Simulation summary

PBE0-D3(BJ)/SMD//B3LYP-D4 run on NH3-assisted hydrolysis of the Ge–Si bond in the SiGe cluster model Ge(SiH3)2(OH)-SiH3 in aqueous solution, 3 added explicit waters, c(etchant) = 1 mol/L, along the associative path (remark: this method missed its lab check; ωB97M-V's barriers for Ge and SiGe are far above those from measured etch rates) finished: Gibbs free energy of activation ΔG‡ at 25 °C for the greatest climb from the reactants or any previously reached minimum = 117.2 kJ mol⁻¹, common logarithm of the transition-state theory (TST) rate per bond per second in 1 molar etchant at 25 °C = -7.7
PBEsol ΔSCF on HSE06 geometries run on Al2O3 on (0001) Al0.25Ga0.75N, Al atom (bonded to 4 O at 1.75 to 1.84 Å; 2.2 Å from the defect's centre; 4.1 Å into the amorphous Al2O3 from the interface at the Ga face (0001) of Al0.25Ga0.75N) at an O vacancy (charge +2; 3.6 Å into the amorphous Al2O3 from the interface at the Ga face (0001) of Al0.25Ga0.75N) in a stack (remark: atoms' shifts narrowly missed their lab check; one small model of the interface; the glass has partly ordered; includes a wider rearrangement of the stack; the frozen core made Al's shifts 12% off in test molecules) finished: Al 2p chemical shift relative to the same atom in the absence of the defect = 1.23 eV, contribution of initial-state effects to the aluminum 2p XPS shift compared with the same atom without the defect = 1.24 eV, final-state contribution to the Al 2p core-level shift relative to the same atom without the defect = -0.01 eV
rev-vdW-DF2 run on overlayer of CH3 on Al-terminated NiAl(100), surface cell area 1.0 nm² finished: WF at 11.0 per nm² = 4.69 eV, average QTAIM (Bader) charge per adsorbate at 11.0 nm⁻² = -0.70 e
PBEsol ΔSCF on r2SCAN geometries run on monoclinic ZrO2, carbon at the oxygen position adjacent to nitrogen at the oxygen position, charge +3, on the O site with 3 Zr at 2.05 to 2.16 Å, atom: Zr with 5 O at 2.02 to 2.12 Å, 1 N at 2.37 Å and 1 C at 2.49 Å, 2.4 Å from the defect (remark: such values missed their lab check, which had only other elements) finished: Zr 3d core-level binding energy shift from the defect-free crystal = 0.75 eV
DFT (r2SCAN) run on amorphous In-Zn-O with In:Zn = 2:1, In atom (neighbours O at 2.05, 2.09, 2.18, 2.29 and 2.34 Å; nearest metal In at 3.20 Å; 2.47 Å from the defect) at an O vacancy (charge +2; the missing O was bonded to 4 In and 1 Zn; nearest metals In at 2.3 Å, In at 2.3 Å, Zn at 2.4 Å, In at 2.4 Å and In at 2.5 Å) (remark: not checked against measurements; a learned potential made the glass; without the cell's charged background, about 0.2 eV higher per unit of positive charge; with the core hole its sign may differ) finished: In 1s binding energy shift without final-state effects, relative to the In average in the defect-free film = 0.78 eV, In 1s binding energy shift in the initial-state approximation, relative to the same atom without the defect = 0.90 eV
HISS run on As vacancy close to the interface between Al2O3 and the cation-terminated (001) surface of In0.5Ga0.5As, 2.0 Å into the In0.5Ga0.5As from interface 1, the upper cation-terminated (001) face of In0.5Ga0.5As against Al2O3, site bonded to 2 Ga + 2 In (remark: one site in one model; shallow levels aren't counted; includes a wider rearrangement of the stack) finished: thermodynamically stable charge state for EF at the In0.5Ga0.5As valence band maximum = 1 e, charge state with the lowest formation energy for EF at the CBM of In0.5Ga0.5As = -1 e
DFT (r2SCAN) run on amorphous mixed oxide of indium, gallium and zinc in the atomic proportions 3:1:1, O atom (bonded to 3 In and 1 Ga; 2.88 Å from the defect) at an O vacancy with one H 4.0 Å away (charge -1; as H on metal; the missing O was bonded to 2 In and 2 Zn; the metals nearest to the vacant site are Ga at 1.6 Å, In at 1.6 Å, Zn at 2.1 Å, Ga at 3.2 Å and Zn at 3.4 Å) (remark: such values missed their lab check; a learned potential made the glass; it may ionize in a larger cell; metals trap two of the electrons, and in HSE06 such forms are almost never as stable as charge +1) finished: ¹⁷O C_Q = -1.83 MHz, asymmetry ηQ of the quadrupole coupling tensor = 0.75
r2SCAN+rVV10//rev-vdW-DF2 run on layer of surface-bound methylcyclopentadienyl groups on (100)-oriented iridium, surface cell area 1.19 nm² (remark: not checked against measurements; a forced packing, past saturation) finished: average formation energy per adsorbate with respect to CH4 and H2 gases, 4.2 adsorbates/nm² = 5.46 eV
r2SCAN + T-matrix and Boltzmann transport run on wurtzite GaN, chlorine interstitial, charge state +1, free-carrier scattering neglected, defect concentration 1 × 10²⁰ cm⁻³, T = 300 K, RTA (remark: this method missed its lab check on dopants that give free carriers; the defect's scattering is probably a little low) finished: phonon frequency at 50% thermal conductivity accumulation = 3.3 THz, phonon mean free path at 50% cumulative thermal conductivity = 99 nm
DFT (r2SCAN) run on amorphous In-Ga-O with In:Ga = 1:5, O atom (bonded to 3 Ga; 2.37 Å from the defect) at interstitial H (charge -1; as H on metal; nearest metals Ga at 1.5 Å, Ga at 2.7 Å, Ga at 2.8 Å, Ga at 2.9 Å and Ga at 3.1 Å) (remark: not checked against measurements; a learned potential made the glass; usually not the lowest form at this charge; without the cell's charged background, about 0.2 eV higher per unit of positive charge; with the core hole its sign may differ) finished: O 1s binding energy shift without final-state effects, relative to the O average in the defect-free film = -0.15 eV, O 1s binding energy shift in the initial-state approximation, relative to the same atom without the defect = -0.34 eV
r2SCAN with HSE06 band edges run on tetragonal PbTiO3 [P4mm], Ag on Pb's site (remark: this method missed its lab check) finished: most positive stable charge state = 1 e, q_min (lowest stable charge state) = -1 e
DFT (r2SCAN) run on rutile TiO2 [P42/mnm], vanadium at the titanium position, total magnetization (μB): 1 for q = 0, 2 for q = -1 (remark: depends on the cell's size; the host also self-traps holes; such values missed their lab check) finished: FWHM at 0 K of the luminescence from hole capture by a centre of charge -1 = 0.42 eV
hybrid DFT (HSE06) run on monoclinic HfO2 [P21/c], Pd on Hf's site, charge +2, spin 1, about C1 symmetry, nucleus: O with 1 Pd at 2.00 Å and 2 Hf at 2.29 to 2.39 Å, with the most spin finished: ¹⁷O A-tensor eigenvalue of smallest magnitude = 28.2 MHz, ¹⁷O principal hyperfine coupling constant (middle by magnitude) = 31.7 MHz, principal component of A(¹⁷O) with the largest absolute value = -155 MHz, core contribution to the ¹⁷O Fermi contact term = 56.9 MHz
r2SCAN+rVV10 with HSE06 band edges run on cristobalite-like GeSe2 [I-42d], titanium interstitial (remark: a lower state may be missing; a charge may not be stable; a further charge may be stable) finished: most positive stable charge state = 3 e, q_min (lowest stable charge state) = -3 e
DFT (r2SCAN) run on interstitial O near the interface of SiO2 on the polar faces of Al0.25Ga0.75N, 0.5 Å into the amorphous SiO2 from interface 2, the N face, (000-1), of Al0.25Ga0.75N against SiO2, bonded to 1 Ga + 1 Si at charge +2, bonded to 1 Ga + 1 Si at charge -2, Fermi level at the VBM of Al0.25Ga0.75N, against O2 molecules (remark: one site in one model; its depth differs with its charge; not checked against measurements) finished: ΔHf (q = -1) = 2.81 eV
RPBE//rev-vdW-DF2 run on the reaction Hf(NH2)F2* → Hf(HF)(NH)F* on Hf/N-terminated HfN(100) (remark: this method puts whole depositions too far uphill) finished: reaction energy for separately adsorbed reactants and products = 2.10 eV